Calculated properties

Sb2AsTe (C2/m), P2/m order with 50% unlike pairs
functional: LDA
remark: doubtful: it includes the strain energy of another functional's geometry
energy relative to the R-3m ordering: -0.150 meV per atom

Cs4AsI (P4/mmm), P2/m ordering, 67% unlike pairs
functional: PET-MAD-S 1.6 (machine-learned potential)
energy relative to the R-3m ordering: -10.27 meV per atom

Na2BrI (R-3m), P2/m ordering, 50% unlike pairs
functional: RPA@r²SCAN
energy relative to the R-3m ordering: -2.146 meV per atom

PbMgSSe (R-3m), R3m order with 12% unlike pairs
functional: SevenNet-0 (machine-learned potential)
energy relative to the R-3m ordering: 4.369 meV per atom

InGeTe2 (Fd-3m)
functional: WC
remark: doubtful: it includes the strain energy of another functional's geometry
energy relative to the R-3m ordering: 2.333 meV per atom

ZrTi3S8 (C2/m)
functional: rVV10
energy relative to the R-3m ordering: -0.238 meV per atom

La4AgZn2Al (C2/m), C2/m order
functional: HSE12s
remark: doubtful: it includes the strain energy of another functional's geometry
energy relative to the R-3m ordering: -1.761 meV per atom

Ba4AgAu2Bi (R3m), R3m order with 50% unlike pairs
functional: HSE06
remark: doubtful: it includes the strain energy of another functional's geometry
energy relative to the R-3m ordering: 0.815 meV per atom